crystal, case, method, remark, result
Ta(NtBu)(NEt2)3 adsorbed on bare GaN(10-10), "coverage 0.55 per nm², intact", RPBE-D3//r2SCAN+rVV10, "not checked against measurements; partly dissociated, with a bond stretched by over 18%", Ead (negative values indicate attraction to the surface) -3.15 eV
"WF6 adsorbed on zinc-blende ZnS(110), with one H2S for each top Zn, a third of them split into SH and H", "coverage 0.82 per nm², intact", ωB97M-V//r2SCAN+rVV10, not checked against measurements, Ead (negative values indicate attraction to the surface) -0.37 eV
"SiH2Cl2 on the bare, symmetric-dimer (2×1)-reconstructed diamond(100) surface", "intact molecule, surface coverage 0.99 nm^-2", ωB97M-V//r2SCAN+rVV10, "the same calculation in r2SCAN+rVV10 missed its lab check; at best metastable, as a reacted form is lower in r2SCAN+rVV10", Ead (negative values indicate attraction to the surface) -0.51 eV
"CH3(ads) on C54-TiSi2(111) (Si-term., 17.6 Ti/nm² preadsorbed)", lateral cell area: 1.36 nm², r2SCAN+rVV10//rev-vdW-DF2, the same calculation in rev-vdW-DF2 missed its lab check on clean surfaces; the program warned about an electronic state, "adsorption energy, with more negative values meaning stronger binding -2.69 eV; shift in adsorption energy vs. the clean surface (positive if weaker) -0.61 eV"
ethanethiol adsorbed on clean ZrN(100), "intact molecule, surface coverage 0.73 nm^-2", rev-vdW-DF2, the same calculation in r2SCAN+rVV10 missed its lab check, Ead (negative values indicate attraction to the surface) -0.86 eV
"acetic acid adsorbed on fluorinated α-Al2O3(1-102), with 8.2 terminal F and 8.2 bridging F per nm²", "intact molecule, surface coverage 0.82 nm^-2", RPBE-D3//r2SCAN+rVV10, "not checked against measurements; the surface is metastable, as it has a lower form; a bond of the surface opens", Ead (negative values indicate attraction to the surface) -1.97 eV
C2H5-precovered Mo(110) (3.6 C2H5 per nm²) with adsorbed MoO2F2, lateral cell area: 1.12 nm², optB88-vdW//rev-vdW-DF2, the same calculation in rev-vdW-DF2 missed its lab check on clean surfaces, "adsorption energy, with more negative values meaning stronger binding -4.04 eV"
"AlMe2(OiPr) adsorbed on chlorinated monoclinic HfO2(-111), with 2.3 terminal Cl and 6.9 bridging Cl per nm²", "intact molecule, surface coverage 0.76 nm^-2", ωB97M-V//r2SCAN+rVV10, "not checked against measurements; counts from the monomer, though the vapour can be largely dimers", Ead (negative values indicate attraction to the surface) -0.93 eV
"C2H6 adsorbed on Ge(100)-(2×1) with one OH and one H per dimer, all OH on the same side of the row", "intact molecule, surface coverage 0.78 nm^-2", r2SCAN+rVV10, not checked against measurements, Ead (negative values indicate attraction to the surface) -0.24 eV
CH3CH2OH adsorbate on Ir(111) with a preadsorbed Me-amd density of 2.5 nm⁻², "1.61 nm² cell, Me-amd: N,N'-dimethylacetamidinate", RPBE//rev-vdW-DF2, the same calculation in rev-vdW-DF2 missed its lab check on clean surfaces, "adsorption energy, with more negative values meaning stronger binding 0.09 eV"
SiMe3Cl adsorbed on amorphous Si3N4 with 4.3 F and 4.3 NH per nm², "intact molecule, surface coverage 0.86 nm^-2", HSE06-D3//r2SCAN+rVV10, "not checked against measurements; one small patch, and a learned potential made the glass; the surface is metastable, as it has a lower form", Ead (negative values indicate attraction to the surface) -0.73 eV
GaMe3 adsorbed on α-quartz SiO2(10-10) with 7.6 vicinal silanols per nm², "intact molecule, surface coverage 0.76 nm^-2", rev-vdW-DF2//r2SCAN+rVV10, the same calculation in r2SCAN+rVV10 missed its lab check, Ead (negative values indicate attraction to the surface) -0.57 eV